DFT results

ZrO2 [P42/nmc], C on Zr's site | r²SCAN with HSE06 band edges (remark: an unsure finite-size correction; such peaks were too low in GaN) | emission peak energy for radiative hole capture in charge state -4 3.04 eV
diamond (carbon), Sc_C | r²SCAN with HSE06 band edges (remark: such peaks were too low in GaN; this method missed its lab check on levels) | E_em (radiative e⁻ capture, initial charge 0) 2.83 eV
magnesium aluminum oxide spinel [Fd-3m], Mo_Mg | r²SCAN with HSE06 band edges (remark: such peaks were too low in GaN) | emission peak energy for radiative hole capture in charge state +1 2.81 eV
α-silicon nitride, Sr_Si, Wyckoff 6c, CN = 4 (N), d_avg = 1.74 Å | r²SCAN with HSE06 band edges + a polaron self-interaction correction (remark: a charge may not be stable; such peaks were too low in GaN) | E_em (radiative e⁻ capture, initial charge -1) 2.08 eV
orthorhombic disilicon dinitride oxide (Si2ON2) [Cmc21], Bi_Si | r²SCAN with HSE06 band edges + a polaron self-interaction correction (remark: a charge may not be stable; such peaks were too low in GaN; this method missed its lab check on levels) | E_em (radiative e⁻ capture, initial charge 0) 2.75 eV
GaAl7N8 [Cm], Y on Ga's site, an ordered alloy | r²SCAN with HSE06 band edges + a polaron self-interaction correction (remark: such peaks were too low in GaN) | E_em (radiative e⁻ capture, initial charge +1) 4.13 eV
rock-salt magnesia, As_i | r²SCAN with HSE06 band edges (remark: a lower state may be missing; such peaks were too low in GaN) | E_em (radiative e⁻ capture, initial charge +2) 1.45 eV
GeAsSe [Pnna], F on Se's site | r²SCAN+rVV10 with HSE06 band edges (remark: a charge may not be stable; such peaks were too low in GaN; this method missed its lab check on levels) | emission peak energy for radiative hole capture in charge state 0 0.55 eV
α-Ga2O3 [R-3c], Cr on Ga's site | r²SCAN with HSE06 band edges (remark: such peaks were too low in GaN; this method missed its lab check on levels) | E_em (radiative e⁻ capture, initial charge +1) 1.79 eV
4H-silicon carbide, vanadium replacing silicon, at the 2a Wyckoff position with 4 C nearest neighbours, average distance 1.88 Å | r²SCAN with HSE06 band edges (remark: such peaks were too low in GaN; this method missed its lab check on levels) | E_em (radiative e⁻ capture, initial charge +1) 1.31 eV
monoclinic ordered Sc0.125Al0.875N [Cm], Re_Sc, chemically ordered alloy | r²SCAN with HSE06 band edges (remark: such peaks were too low in GaN) | emission peak energy for radiative hole capture in charge state +1 2.04 eV
monoclinic ordered In0.125Al0.875N [Cm], Mo_Al, atomically ordered alloy, substitution at the 4b Wyckoff site, 4 neighbouring N atoms, average site–N distance 1.90 Å | r²SCAN with HSE06 band edges (remark: such peaks were too low in GaN) | E_em (radiative e⁻ capture, initial charge +2) 2.13 eV
HfZrO4 [P21], P on O's site, an ordered alloy, on the 2a site with 2 Zr + 1 Hf + 1 O neighbours at a mean 2.21 Å | r²SCAN with HSE06 band edges (remark: such peaks were too low in GaN; this method missed its lab check on levels) | emission peak energy for radiative hole capture in charge state -1 2.23 eV
rhombohedral indium gallium zinc oxide (ZnInGaO4) [R3m], Pt_Ga | r²SCAN with HSE06 band edges (remark: such peaks were too low in GaN) | E_em (radiative e⁻ capture, initial charge +1) 0.90 eV
2H-molybdenum diselenide, Zn_i | r²SCAN+rVV10 with HSE06 band edges (remark: a lower state may be missing; such peaks were too low in GaN) | emission peak energy for radiative hole capture in charge state 0 0.74 eV
cubic dysprosia (Dy2O3) [Ia-3], Al_Dy, at the 8a Wyckoff position with 6 O nearest neighbours, average distance 2.28 Å | r²SCAN with HSE06 band edges + a polaron self-interaction correction (remark: such peaks were too low in GaN) | E_em (radiative e⁻ capture, initial charge +1) 3.09 eV